Compound & Space group & Case & Theory & Work function [eV] \\
\hline
cubic ScTiIrNi & F$\bar{4}$3m, No. 216 & (110) surface, 10.9 Å film & PBEsol & 3.91 \\
SrScP & - & (100)-oriented film, about 10 Å thick (on the ordered crystal's own axes), with Sn for the outermost Sc & PBEsol & 3.29 \\